Computed values

When Mo4S2TeSe5 (Pm) is calculated with SCAN+rVV10, the energy of mixing from Mo2STe3 and Mo2SSe3 in the Pmn21 structure is 6.317 meV/atom.